{"formula": "WIr2", "sg": "C2/m", "xc": "MACE-MPA-0 (machine-learned potential)", "cell volume per atom [Å³/atom]": 14.9}
{"formula": "Mg2Pb5S5Se2", "sg": "Cm", "xc": "PET-MAD-S 1.6 (machine-learned potential)", "cell volume per atom [Å³/atom]": 25.0}